First-principles data

crystal  symmetry  case  theory  remark  luminescence band width at 300 K for capture of a hole by the defect with charge 0 [eV]
Hf3Sr2O8  C2/m, monoclinic  La_{Sr}  r2SCAN with HSE06 band edges  further charges may be stable  0.63